HISS gives near-interfacial V_O defect with one H atom added, a-SiO2 on a-InGaZnO4 (6.4 Å into the amorphous InGaZnO4 from interface 1) (remark: one site in one model; a nearby site is lower; a lower state of another sort isn't counted; a lower structure may be missing; the passivant doesn't stay bonded at the defect; includes a wider rearrangement of the stack; an unsure charge correction; not checked against measurements) a reaction energy for defect passivation using H2 molecules as source or sink of atoms, Fermi level at the middle of the amorphous InGaZnO4 band gap (exothermic negative) of -2.91 eV.